Simulation summary

DFT (r2SCAN) gives Y3Co4Al4 (space group I-43m) (remark: With all its spins parallel, the crystal lies 9.0 meV per spin above this order in r2SCAN, which is far less than in the model. So its spins don't follow the model, and none of these values can be relied on) a mean combined spin moment of each Co atom and the polarization it induces of 0.56 Bohr magnetons.
DFT (r2SCAN) gives O5Ti2Y (space group Pmmn, No. 59) a mean combined spin moment of each Ti atom and the polarization it induces of 0.50 Bohr magnetons.
DFT (r2SCAN) gives calcium ruthenium trioxide (CaRuO3) (space group I4/mcm, No. 140) a mean combined spin moment of each Ru atom and the polarization it induces of 1.99 Bohr magnetons.
DFT (r2SCAN) gives Bi2CuIrO8 (space group Cmmm, No. 65) a mean combined spin moment of each Cu atom and the polarization it induces of 0.67 Bohr magnetons and a mean combined spin moment of each Ir atom and the polarization it induces of 1.42 Bohr magnetons.
DFT (r2SCAN) gives AgPbF4 (space group I4/mcm) a mean combined spin moment of each Ag atom and the polarization it induces of 1 Bohr magnetons.
r2SCAN+U+rVV10 gives KPbMnCl6 (space group C2/c) a mean combined spin moment of each Mn atom and the polarization it induces of 4 Bohr magnetons.
DFT (r2SCAN) predicts that NiSc3Te2Y3 (space group P-62m, No. 189) has a mean combined spin moment of each Sc atom and the polarization it induces of 0.22 Bohr magnetons and a mean combined spin moment of each Ni atom and the polarization it induces of 0.11 Bohr magnetons.
r2SCAN+rVV10 predicts that VPS4 (space group C2/m) has a mean combined spin moment of each V atom and the polarization it induces of 2 Bohr magnetons.
DFT (r2SCAN) predicts that O7Pr3Re (space group Cmcm, No. 63) has a mean combined spin moment of each Re atom and the polarization it induces of 1.75 Bohr magnetons.
DFT (r2SCAN) predicts that AlCo3Zr2 (space group P63/mmc, No. 194) has a mean combined spin moment of each Co atom and the polarization it induces of 0.72 Bohr magnetons.
r2SCAN+U+rVV10 gives Al2Br8Ti (space group C2/c, No. 15) a mean combined spin moment of each Ti atom and the polarization it induces of 2 Bohr magnetons.
r2SCAN+U gives BaMoO8P2 (space group P-3, No. 147) a mean combined spin moment of each Mo atom and the polarization it induces of 2 Bohr magnetons.
DFT (r2SCAN) predicts that BaAgPdF6 (space group P1) has a mean combined spin moment of each Pd atom and the polarization it induces of 1 Bohr magnetons.
r2SCAN+U+rVV10 gives TlCuVCl5 (space group C2/c) a mean combined spin moment of each V atom and the polarization it induces of 2 Bohr magnetons.
r2SCAN+rVV10 predicts that C24H18Cl4Mn2N12 (space group P-1, No. 2) has a mean combined spin moment of each Mn atom and the polarization it induces of 5 Bohr magnetons.
r2SCAN+U predicts that olivine-type lithium manganese arsenate has a mean combined spin moment of each Mn atom and the polarization it induces of 5 Bohr magnetons.